Simulation summary

Sc₂ZrIn (100) surface in I-4m2, thickness t = 6.5 Å
functional: PBEsol
density of states within about 0.2 eV of the Fermi level: 1.595 states/eV per atom

Hf₂NiP in P2₁/m
functional: LDA
density of states within about 0.2 eV of the Fermi level: 0.615 states/eV per atom

Li2MgIn in Fm-3m, (110) surface, 9.4 Å film
functional: HSE06
density of states within about 0.2 eV of the Fermi level: 0.384 states/eV per atom

RhPt₂Ni₂Al₅ (110) surface in P4/mmm, thickness t = 8.3 Å
functional: r²SCAN
density of states within about 0.2 eV of the Fermi level: 0.395 states/eV per atom